DFT results

## LN-type ZnSnO3 (11-20) surface, 10.7 Å thick layer
rigid-ion Morse (force field) results
surface energy: 1.98 J/m2

## ZrSSe (P3m1), sheet, 1 layer
PBE+D3(BJ) results
ionization potential: 5.76 eV

## wurtzite GaN, neutral native Ga interstitial (Ga_{i}), nitrogen-rich, 36 atoms/cell
PBE+D3(BJ) results
remark: doubtful: it includes the strain energy of another functional's geometry
formation energy: 9.23 eV

## K3Cl2Br (P-6m2), neutral vacancy on the K sublattice (VK) (next to 3 Br and 3 Cl), 24-atom supercell, elemental reference states
PW91 results
remark: doubtful: it includes the strain energy of another functional's geometry
formation energy: 4.66 eV

## 1T-TaS2, atomically thin sheet, layer number N = 1
rev-vdW-DF2 results
formation energy: -1.09 eV/atom

## NbMoCN (P3m1), Hf substituting for Nb, 1 in 9
PBE results
density of states within about 0.4 eV of the Fermi level: 0.366 states/eV per atom

## InCu7O4 (P2/m), N-on-O substitution (NO) (4-fold site), 1 out of 8
PBEsol results
calculated gap between filled and empty levels: 0.000 eV

## ilmenite-type LiTaO3 (R-3), W-on-Ta substitution (WTa), 25% W doping
r2SCAN results
calculated widest gap near the Fermi level: 3.641 eV
calculated gap between filled and empty levels: 0.585 eV
experimental value: undoped LiTaO3 (R3c): band gap = 4.7 eV

## WHfSe2Te2 (P-6m2)
PBE+D3(BJ) results
density of states within about 0.4 eV of the Fermi level: 0.498 states/eV per atom

## PX-phase PbTiO3
vdW-DF-cx results
calculated widest gap near the Fermi level: 2.395 eV
calculated gap between filled and empty levels: 2.395 eV

## trigonal Te (0001) surface (P3221), 10.0 Å thick layer
PBEsol+SOC results
work function: 4.49 eV
experimental value: Te (P3121): work function = 4.73 eV (thermal work function)

## 2H-CuInO2, neutral vacancy on the Cu sublattice (VCu), supercell size: 32 atoms
r2SCAN results
net spin moment of the cell: 1 μB
largest spin moment on one atom: 0.135 μB

## AsPNb2O8 (Pc)
LDA results
remark: doubtful
electron effective mass: 0.84 m_e

## Ti3Pt2Pd3Si8 (Pm), neutral Si vacancy (next to 3 Pd, 2 Pt, 5 Si and 3 Ti), 32-atom cell, from the pure elements
r2SCAN results
remark: doubtful: it includes the strain energy of another functional's geometry
formation energy: 0.34 eV

## SnPtSe4 (P-3m1), P-on-Se substitution (PSe) (next to 3 Pt), 6.25% P doping
optB88-vdW results
density of states within about 0.4 eV of the Fermi level: 0.259 states/eV per atom

## beta-Li3PO4 (Pmn21), Sn-on-P substitution (SnP), 1 out of 4
PET-OMat-S (machine-learned potential) results
substitution energy: 7.02 eV